## YBiO2I2, Br substituting for I (next to 1 Bi, 4 I, 4 O and 4 Y) in a sheet, 1 in 8
HSE06 results
remark: doubtful
valence band maximum below the vacuum level: 6.81 eV

## BiSc2Ba3O9 (P-3m1), neutral vacant barium site (site 2 of 2), supercell size: 30 atoms
HSE06 results
mean density of states in a window of roughly ±0.4 eV centred on EF: 0.583 states/eV per atom

## SnInSc4C2(11-20) surface (P-6m2), 8.3 Å slab
r2SCAN results
work function φ: 3.13 eV

## Pd2CoFe2Ni2 (Pm)
LDA results
calculated Eg: 0.00 eV

## Pt3Co, thin film exposing the (111) face, ca. 11 Å thick, outermost cobalt exchanged for zinc
PBEsol results
magnetization M: 0.43 μB/atom

## Cr4InAuS8 (F-43m), neutral gold on the chromium site, supercell size: 28 atoms
r2SCAN results
average outward relaxation of the first-neighbor shell around the defect: 0.117 Å
maximum atomic displacement in the host lattice: 0.172 Å

## In5NP2Sb2(11-20) surface (R3m), 4.2 Å slab
HSE06 results
E_vac − E_CBM: 3.47 eV

## Al12Mo (Im-3)
optB86b-vdW results
remark: doubtful
mean density of states in a window of roughly ±0.4 eV centred on EF: 0.323 states/eV per atom

## ordered In0.375Ga0.625P0.75As0.25 (R3m), neutral vacant indium site (site 1 of 3), 48-atom cell, chemical potentials of the pure elements
r2SCAN results
formation enthalpy: 3.91 eV

## Al3Ga3PAs5 (P1), silicon on the arsenic site (site 2 of 5), 1 out of 10
r2SCAN+D3(BJ) results
remark: doubtful: it includes the strain energy of another functional's geometry
substitution energy E_sub: 2.24 eV

## InTi2ScC (P4/mmm), neutral vacant carbon site, 30-atom cell, chemical potentials of the pure elements
r2SCAN+SOC results
remark: doubtful: it includes the strain energy of another functional's geometry
formation enthalpy: 3.13 eV

## TaMo2Se6 (Cm)
optB88-vdW results
mean density of states in a window of roughly ±0.2 eV centred on EF: 0.390 states/eV per atom

## Al2Au2Zr, thin film exposing the (100) face, ca. 8 Å thick, outermost aluminum exchanged for tin
HSE06 results
mean density of states in a window of roughly ±0.2 eV centred on EF: 0.410 states/eV per atom

## Bi3AsTe3(010) surface (P21/m), 8.6 Å slab
HSE06 results
valence band maximum below the vacuum level: 4.94 eV

## RuNi3Si8 (Fmmm), neutral Ni interstitial, 24-atom cell
LDA results
mean density of states in a window of roughly ±0.4 eV centred on EF: 0.234 states/eV per atom

## ZnAu8Hf2 (C2/m), neutral gold on the hafnium site, 33-atom cell, chemical potentials of the pure elements
PBEsol results
formation enthalpy: 2.19 eV